Calculated properties

GGA-PBEsol run on Cu4CdZnSn2S8 (#111), +0.5% biaxial strain in the (001) plane finished: computed energy band gap = 0.00 eV
revPBE run on yttrium scandium gallium nitride YScGaN3 (#44) finished: effective mass of electrons = 0.37 m0